Simulation summary

rutile TiO₂ supercell (8 formula units) containing 1 oxygen vacancy and 2 Al substituting for Ti, lowest arrangement found, (110) film at +2% biaxial strain, space group Cm, the ideal rutile cell's axes a ≤ b / PBEsol on r2SCAN+rVV10 geometries (remark: not checked against measurements) / mean Al Born charge Z* parallel to a 3.47 e / mean Born effective charge Z*bb of Al 3.47 e / mean Al Born charge Z* parallel to the c axis 3.56 e / mean Ti Born charge Z* parallel to a 5.27 e / mean Born effective charge Z*bb of Ti 5.27 e / mean Ti Born charge Z* parallel to the c axis 6.19 e